Calculated properties

We ran HSE06 hybrid DFT on B_O in cubic lanthanum sesquioxide and found that its distance from the B atom to its nearest neighbour, La (charge -2) is 2.43 Å, its displacement of the B atom from the lattice site (charge -2) is 0.44 Å, its distance from the B atom to its nearest neighbour, La (charge -3) is 2.44 Å and its displacement of the B atom from the lattice site (charge -3) is 0.40 Å.